Crystal  Space group  Theory  Remark  Result
InGaAs2 (100) [P-4m2] [zincblende (110)] with a LiTa3O8 (110) [C2/c] overlayer, lattice match 2  -  r2SCAN+rVV10  -  work of interfacial separation 0.588 J/m²; shortest nearest-neighbour distance across the interface 1.94 Å; interface dipole Δ 1.31 eV
La2Si2O7 (001) [P21/c] grown on CdBr2 (0001) [P63mc] [4H polytype]  -  r2SCAN+rVV10 with HSE06 band edges  -  VBM of the film relative to the substrate 0.369 eV; CBM of the film relative to the substrate 3.43 eV
Ca (001) on Ti-terminated Ti2AlC (0001)  -  r2SCAN+rVV10  -  work of separation (WoS) 1.98 J/m²; effective work of adhesion min(W_sep, 2γ_metal) 1.10 J/m²; contact angle 0 deg; interfacial separation 2.90 Å
Si2CN4 (100) [Aea2] grown on CaCl2 (010) [Pnnm]  -  r2SCAN+rVV10 with HSE06 band edges  -  VBM of the film relative to the substrate 1.41 eV; CBM of the film relative to the substrate 0.131 eV
Au3W/a-ZrO2 stack  -  r2SCAN  a learned potential made the glass  vacuum work function of the electrode cleaved from the insulator 4.79 eV; ideal work of separation with unrelaxed surfaces 1.10 J/m²
Ti6C5  C2/m  r2SCAN  -  volumetric mass density 4.72 g/cm³; ΔE vs. competing phases -23 meV atom⁻¹; E_coh 7.00 eV per atom; density of states at the Fermi level 0.27 per eV per atom
Ge4As2Te7 (0001) [R-3m] with an InSe (0001) [P63/mmc] overlayer  -  r2SCAN+rVV10  -  work of interfacial separation 0.290 J/m²; shortest nearest-neighbour distance across the interface 3.87 Å; interface dipole Δ 0.127 eV
InSe (0001) [R3m] grown on SrWO4 (101) [I41/a], lattice match 2  -  r2SCAN+rVV10 with HSE06 band edges  -  VBM of the film relative to the substrate 1.26 eV; CBM of the film relative to the substrate -3.56 eV
P21/m HfS3(001) on Ia-3 Tm2O3(110)  -  r2SCAN+rVV10 with HSE06 band edges  4f levels left out  VBM of the film relative to the substrate -0.634 eV; CBM of the film relative to the substrate -4.34 eV
SrBiO3 (011) [P21/c] grown on 4H SiC (10-10)  -  r2SCAN+rVV10 with HSE06 band edges  -  VBM of the film relative to the substrate 0.618 eV; CBM of the film relative to the substrate -1.43 eV
2D heterostructure Ca(OH)2/arsenene  -  HSE06 with r2SCAN's spin-orbit shift  -  theoretical band gap E_g of the bottom layer 2.12 eV; theoretical band gap E_g of the top layer 5.13 eV
CaWO4 (101) [I41/a] grown on BN (0001) [P63/mmc]  -  r2SCAN+rVV10 with HSE06 band edges  -  VBM of the film relative to the substrate -0.267 eV; CBM of the film relative to the substrate -0.203 eV